First-principles data

According to r2SCAN meta-GGA, tetragonal Co$_{3}$TiB [P4/mbm] has an E$_{f}$ of -0.4 eV per atom.
At the PBEsol+DMFT at 600 K with a fixed double counting level, cubic CoW$_{2}$Ti [Fm$\bar{3}$m] (double counting: fixed, bands: pbesol, kelvin: 600) shows a magnetic-ion character at the poorer band edge in DMFT, set to 0 if gapless or if a wide band determines the gap of 0.00 %.
According to r2SCAN meta-GGA, Ca3NbO5 [P-1] has a largest atom-resolved magnetic moment of 0.38 μ_B, a J$_{s}$ of 0.00 T and an energy of the lowest non-ferromagnetic order relative to the ferromagnetic state of -52 meV per magnetic atom.
According to r2SCAN meta-GGA, tetragonal GaAuTi$_{2}$ [P4/mmm] has an E$_{f}$ of -0.5 eV per atom.
At the r2SCAN meta-GGA level, tetragonal Pd$_{13}$Co$_{2}$Ti$_{2}$Sc$_{3}$ [P4/mmm] shows a mass density of 9.57 g/cc, an energy above the convex hull of competing phases of 17 meV/atom, an atomization energy per atom of 4.92 eV per atom and a total density of states (TDOS) at E$_{F}$ of 0.28 per eV per atom.
According to r2SCAN meta-GGA, KGaO2 [R3] has a total magnetic moment per atom of 0.0 μ_B/atom.
According to PET-MAD, harmonic, on a structure that the potential relaxed and DFT didn't, monoclinic Nb$_{2}$TiSrN$_{5}$ [P2$_{1}$/m] has a lowest Γ-point optical phonon frequency from a machine-learned potential (negative if imaginary) of 31 cm⁻¹, a highest Γ-point phonon frequency without LO-TO splitting (machine-learning potential) of 818 cm⁻¹, a lowest phonon frequency at cell-doubling wavevectors from a machine-learning potential (negative if imaginary) of -53 cm⁻¹, a largest imaginary phonon frequency from a machine-learning potential (given as negative, 0 if none) of -53 cm⁻¹ and an upper limit of the phonon spectrum predicted by an ML potential of 846 cm⁻¹.
At the r²SCAN+rVV10 level, the (11$\bar{2}$1) facet of hexagonal SnGaSb [P6$_{3}$mc] shows a γ$_{surf}$ of 0.7 J/m².